Calculated properties

Within r2SCAN, at 300 K with vibrations, Ba2YMn3O7 (Pmmm, No. 47) is found to have a phonon-corrected volume V at 300 K from the r2SCAN meta-GGA of 13.85 Å³ per atom. Within HSE06, on the structure from r2SCAN+U, of the electrons alone, at long wavelengths, SrV3O7 (Pmmn, No. 59) is found to have a HSE06 refractive index of 1.870 and a Δn (HSE06) of 0.035. MgTi3N4 (Pm-3m) was studied in DFT (r2SCAN), where its crystallographic density Dx equals 4.90 g/cm³, its energy above the convex hull of competing phases equals 7 meV/atom, its cohesive energy of the solid equals 6.13 eV/atom and its density of states at the Fermi level equals 0.24 per eV per atom. SrTa6O16 (Amm2, No. 38) was studied in r2SCANh, where its electronic part of the relative permittivity (εel) equals 4.67, its lowest optical phonon frequency at Γ equals -44 1/cm and its maximum zone-center phonon frequency with LO-TO splitting equals 974 1/cm. Within DFT (r2SCAN), Ba3Pt2O7 (Cc, No. 9) (remark: the magnetic order is undecided) is found to have a maximum local moment m_max of 0.31 μB, a net magnetization of 0.06 T and an E(lowest non-FM order) − E(FM) of 1 meV per magnetic atom. Zn3In2F8 (R-3m, No. 166) was studied in DFT (r2SCAN), where its bulk modulus B0 equals 15 GPa. Within DFT (r2SCAN), Mg2SbN3 (C2/m, No. 12) is found to have a crystallographic density Dx of 5.49 g/cm³, an energy above the convex hull of competing phases of -17 meV/atom and a cohesive energy of the solid of 3.92 eV/atom. IrPt4 (R-3m, No. 166) was studied in DFT (r2SCAN), where its crystallographic density Dx equals 21.29 g/cm³, its energy above the convex hull of competing phases equals 34 meV/atom and its density of states at the Fermi level equals 1.60 per eV per atom. Within r2SCAN+rVV10, Ga4SnAs2Se (I-42m) is found to have a κL along the highest-κ direction at 300 K (r2SCAN, BTE) of 13.29 W/(m·K). Zr6Tc5Au (P-3m1, No. 164) was studied in DFT (r2SCAN), where its cell volume per atom equals 17.9 Å³ per atom. Within DFT (r2SCAN), Sr3ZnON2 (P4/mmm, No. 123) is found to have a cell volume per atom of 18.4 Å³ per atom. Within DFT (r2SCAN), URuSb (P-62m, No. 189) (remark: the magnetic order is undecided) is found to have a magnetic moment per atom of 0.75 μB/atom.